First-principles data

cubic carbon diselenide (CSe2) in Pa-3, no. 205, under an applied pressure of 3 GPa by vdW-DF2 (remark: doubtful: it includes the strain energy of another functional's geometry) => enthalpy relative to the P42/mnm structure -6.51 meV/atom